{"compound": "Sc₃IrZn", "space_group": "Cmcm", "method": "r2SCAN", "calculated band gap Eg [eV]": 0.00}
{"compound": "V2O4(OH)", "space_group": "C2/m", "method": "r²SCAN+U", "calculated band gap Eg [eV]": 0.27}
{"compound": "Sr3B6O11(OH)2", "space_group": "P-1", "method": "HSE06", "calculated band gap Eg [eV]": 6.93}
{"compound": "Ba(SH)I", "space_group": "P63mc", "method": "HSE06", "calculated band gap Eg [eV]": 4.83}
{"compound": "SrMnF₆", "space_group": "R3̄", "method": "HSE06", "calculated band gap Eg [eV]": 5.58}
{"compound": "Sc₃CoGa₃", "space_group": "C2/m", "method": "r2SCAN", "calculated band gap Eg [eV]": 0.00}
{"compound": "K₃Ce₂PrS₆", "space_group": "C2/m", "method": "HSE06", "remark": "4f levels left out", "calculated band gap Eg [eV]": 2.90}
{"compound": "Cs₂Ge₃Br₈", "space_group": "C2/m", "method": "r²SCAN+rVV10", "calculated band gap Eg [eV]": 2.89}